At the r²SCAN level, MnIrZn4 [Cmcm] shows a 3d orbital population per Mn atom (occupied states) of 5.7, a Mn 3d-band center vs. E_F (occupied states) of -3.18 eV, a 5d orbital population per Ir atom (occupied states) of 8.5, an Ir 5d-band center vs. E_F (occupied states) of -2.74 eV, a 3d orbital population per Zn atom (occupied states) of 10 and a Zn 3d-band center vs. E_F (occupied states) of -7.72 eV.